Task: estimate the HSE result for zavaritskite (BiOF).
Answer: computed minimum direct band gap 4.46 eV
Experimentally, it has a band gap of 3.6 eV (direct).